{"compound": "initially bare In0.5Ga0.5As(110), after adsorbing 12.3 Cl per nm²", "system": "1.46 nm² cell", "method": "r2SCAN+rVV10", "remark": "a rebuilt layer, which a real surface needn't reach; from a provisional projection; the alloy is an ordered stand-in", "baseline mean ICOHP per surviving In–As back bond, prior to modification, surface In that goes on to bond 1 added Cl [eV]": -4.23, "final-state average ICOHP of the unbroken back bonds to As of surface In atoms having 1 added Cl neighbours [eV]": -4.02}
{"compound": "initially clean GaAs(110) with 8.9 adsorbed HCl molecules per nm²", "system": "1.35 nm² surface cell", "method": "r2SCAN+rVV10", "remark": "a rebuilt layer, which a real surface needn't reach; from a provisional projection", "mean ICOHP in the unmodified structure for the back bonds to As that remain intact when surface Ga binds 1 added Cl and is lifted [eV]": -5.55, "bond-averaged ICOHP after modification between a lifted surface Ga bound to 1 added Cl and the As neighbours to which it is still back-bonded [eV]": -5.46}